Simulation summary

Compound	Symmetry	Functional	Distance to the next valence band [eV]
C17H14O2	Cc	r²SCAN+rVV10	0.19
monoclinic TlSrF₅	C2/c	r²SCAN	0.05
Be2Si2AsP3	C2	r²SCAN	0.00
LiDyP4O12	C2/c	r²SCAN	0.00
Tl2CuPaSe4	P2/m	r²SCAN+rVV10	0.58
triclinic C₁₇H₁₄S	P1̄	r²SCAN+rVV10	0.17
moganite-type AlPO₄	P2/c	r²SCAN	0.00
LaTaN3	C2/m	r²SCAN	0.34